- reaction CH3CH* → CH3C* + H* on Si-terminated ZrSi2(021) (axes c < a < b): harmonic transition-state theory on r2SCAN+rVV10//rev-vdW-DF2 (remark: the same calculation in rev-vdW-DF2 missed its lab check on barriers) log10 of the forward rate constant in s⁻¹ (200 °C) 5.2, log10 of the forward rate constant in s⁻¹ (300 °C) 6.6, log10 of the forward rate constant in s⁻¹ (400 °C) 7.5, log10 of the backward rate constant in s⁻¹ (300 °C, per site at unit coverages) 2.4